DFT results

gas-phase ligand-exchange TS for W(CH₃)₆ + BH₃ → WH(CH₃)₅ + BH₂CH₃, singlet reaction channel / ωB97X-V / B-C distance (forming bond) 2.49 Å / B-C Mayer bond order (forming bond) 0.16